Simulation summary

Compound, System, Theory, Remark, Result
"hydroxylated α-cristobalite SiO₂(101) (single silanols, 4.9 OH/nm²)", "reaction O-SiI3* + H2O → O-SiI2(OH)* + HI (co-reactant's ligand exchange; following O-H* + SiI4 → O-SiI3* + HI; the grafted Si is bonded to one O of the surface), 1.63 nm² supercell", RPBE//r2SCAN+rVV10, r2SCAN+rVV10 missed its lab check on barriers, "intrinsic activation energy (adsorbed state to transition state) 1.09 eV; ΔETS (vs. separated reactants) 0.69 eV; reverse activation barrier Ea,r with respect to the adsorbed products 1.07 eV"
"NH₂/NH-terminated a-Si₃N₄ (4.3 NH₂ nm⁻², 4.3 NH nm⁻²)", "etch step (*N)SiF3 + HF(g) + H2O(g) → *NH + H2O(g) + SiF4(g) (HF breaking the last Si-N back bond, with H2O as the proton's relay; once the site has reacted with 2 HF; the site also has a dative bond to *NH2), Si site with initial bond lengths Si–F 1.61, 1.61 and 1.63 Å, Si–N 1.72 and 2.15 Å, cleavage of the 1.72 Å bond, 1.16 nm² surface cell", r2SCAN+rVV10, "this method missed its lab check on barriers; a higher saddle may lie on the way; its edge-sharing tetrahedra may be unusually reactive; one patch of a glass that a learned potential made; one site of one small amorphous model; the surface is metastable, as it has a lower form", barrier height ΔE‡ above the adsorbed pre-reaction complex 1.54 eV
Ge(111) with each top-layer Ge atom bearing one H, "reaction Ge-H* + WF6 → Ge-WF5* + HF (ligand exchange on a hydrogen-ended surface), 1.25 nm² surface cell", r2SCAN+rVV10, not checked against measurements, "ΔE‡ (from the adsorbed state) 1.59 eV; energy of the transition state above the separated reactants 1.34 eV; Eb,rev referenced to the adsorbed products 0.61 eV; overall kinetic barrier for reaction and desorption (largest cumulative climb between any state and a later one) 1.59 eV"
"Si(001)-(2×1), bare except at the reaction site", "reaction F* + H* → HF(g) (recombinative desorption) at facing atoms of two dimer rows (Ge-F and Ge-H), 2.36 nm² surface cell", RPBE//r2SCAN+rVV10, "r2SCAN+rVV10 missed its lab check on barriers; a state with two lone dangling bonds may have a lower, spin-polarized form", "activation energy barrier (Ea) 1.49 eV; Eb,rev referenced to the adsorbed products 0.87 eV"
Si(100)(2×1) with two H atoms per dimer (one on each Si), "etch step (*Si)2(*SiH)SiH + CF3(g) → (*Si)2(*SiH)Si• + CHF3(g) (CF3• taking H), 1.18 nm² surface cell", HSE06-D3(BJ)//r2SCAN+rVV10 with a ωB97M-V cluster correction, r2SCAN+rVV10 missed its lab check on barriers; semilocal DFT tends to lower or remove radicals' barriers, "barrier height ΔE‡ above the adsorbed pre-reaction complex 0.12 eV; ΔETS vs. isolated reactants -0.01 eV; reverse activation barrier with respect to the adsorbed final state 1.40 eV; overall barrier height (greatest energy of any state above any preceding one, desorption steps included) 0.15 eV"